Calculated properties

formula	space group	case	method	result	lab value
monoclinic AlLiSbN3	P21	-	HSE06	theoretical band-gap energy 3.35 eV	-
tetragonal Os2CsB2	I4/mmm	wavelength: 633, thickness: 10	r2SCAN, from the optical spectrum	plasma frequency of the conduction electrons 3.59 eV	-
Ni3P-type Ta3Ge	-	-	r2SCAN	density ρ 14.79 g/cm3; signed distance to the hull of all other phases (positive above) 19 meV atom⁻¹; atomisation energy per atom 7.25 eV/atom; N(EF) 0.61 per eV per atom	density 14.83 g/cm³ (Fe3P type, X-ray density, X-ray powder diffraction)
rhombohedral MnCoCa2O6	R-3	-	r2SCANh	formation energy per atom -2.23 eV/atom	-
rhombohedral KSi4Se10H3	R3	-	r2SCAN+rVV10	bulk modulus B0 11 GPa	-
orthorhombic SrCsCl3	Pnma	-	r2SCAN+rVV10	formation energy per atom -2.69 eV/atom	-
rhombohedral PtK4H6	R-3m	-	r2SCAN	formation energy per atom -0.35 eV/atom	-
cubic AlScAc2O6	Fm-3m	-	HSE06	theoretical band-gap energy 5.30 eV	-
CsRu2Sb2	I4/mmm	-	r2SCAN	density ρ 6.77 g/cm3; signed distance to the hull of all other phases (positive above) 104 meV atom⁻¹; atomisation energy per atom 3.90 eV/atom; N(EF) 0.65 per eV per atom	-
orthorhombic TiNF	Imma	-	HSE06	theoretical smallest direct band-gap energy Eg,dir 2.35 eV; density ρ 3.56 g/cm3; signed distance to the hull of all other phases (positive above) 194 meV atom⁻¹	-
orthorhombic RhRb2H7	Fmm2	-	r2SCAN	scattering efficiency S of the strongest band at Raman shifts from 1800 to 2800 cm⁻¹ 134.8 10⁻⁹ per cm and steradian	-
hexagonal TaTlSe2	P-6m2	-	phonons alone in PBEsol, at 300 K	electron λ_mfp(300 K) 8.0 nm	-
PtO2	C2/m	-	r2SCAN	magnetic moment per atom 0.00 Bohr magnetons per atom	-
orthorhombic MoTe2O7	Pmn21	-	r2SCAN+rVV10	theoretical band-gap energy 3.03 eV	-
MgSnP2	I-42d	-	r2SCAN+rVV10	theoretical Kane energy parameter of the lowest vertical band-to-band transition 3.63 eV; theoretical blueshift of the optical absorption onset from the electronic band gap 0.11 eV	-
orthorhombic SnZn5La2	Cmcm	-	r2SCAN+rVV10	spin polarization of the current (negative for minority spin) 0.0 %; root-mean-square band velocity at EF 3.50 10⁵ m/s; lowest plasma frequency ωp along any direction 2.01 eV; resistivity × mean free path (ρλ) 27.0 10⁻¹⁶ Ω m²; product of bulk resistivity and mean free path along the most favourable axis 18.5 10⁻¹⁶ Ω m²; resistivity–mean free path product along the least favorable axis 43.1 10⁻¹⁶ Ω m²	-